formula & system & functional & remark & final-state length of the newly formed Si–F bond [Å] & final-state length of the newly formed O–H bond [Å] \\
\hline
amorphous SiO2 terminated with free OH groups at 1.4 per nm² & etch step (*O)3Si(OH) + HF(g) + NH3(g) → (*O)2SiF(OH) + *OH + NH3(g) (HF breaking the Si-O back bond, with NH3 as the proton's relay), scission of the 1.66 Å bond at the Si with starting Si-O bonds of 1.62, 1.63, 1.65 and 1.66 Å, in-plane cell area 1.45 nm² & r2SCAN+rVV10 & one patch of a glass that a learned potential made; one site of one small amorphous model; other bonds change too; the surface is metastable, as it has a lower form & 1.60 & 0.96 \\